First-principles data

Compound & Space group & Case & Functional & Remark & Result \\
\hline
SnU & R$\bar{3}$m, no. 166 & - & r2SCAN & - & ΔE$_{f}$ -0.01 eV atom⁻¹ \\
SiGe$_{3}$ & P3m1, no. 156 & +3% biaxial strain in the (0001) plane, other dimensions held & HSEsol & - & calculated direct band gap 0.344 eV \\
Ta₄Os₂NiPdSn₄ & I4̄ & (001)-plane biaxial strain: -1.5% & r2SCAN & doubtful & harmonic average of the effective mass of holes over crystal directions 5.867 m_0 \\
CO & Pnma & at 2 GPa & BEEF-vdW & - & average electron effective mass 1.32 m_0 \\
C$_{5}$H$_{5}$BrClN & Pca2$_{1}$, no. 29 & at 1 GPa & rVV10 & - & calculated direct band gap 2.621 eV \\
MgBe3Ge4P8 & C2 & -2.25% biaxial strain in the (001) plane & HSE06 & - & longest P–X distance (X = first-shell neighbor) 2.406 Å; strain perpendicular to the (001) plane 1.295 % \\
K4Na2PBi & P-6m2 & - & r2SCAN & - & harmonic average of the effective mass of holes over crystal directions 0.425 m_0; arithmetic mean of the Voigt and Reuss shear moduli 10.24 GPa; aggregate Young's modulus Y (VRH) 25.45 GPa; c$_{11}$ 33.00 GPa; c$_{12}$ 11.48 GPa \\
CeBiTe & P4/nmm & -3% biaxial strain in the (100) plane & BEEF-vdW & - & density of states within about 0.2 eV of the Fermi energy 2.029 states/eV per atom; near-E$_{F}$ spin polarization 85.44 %; highest spin magnetic moment among all atomic sites 0.816 μB \\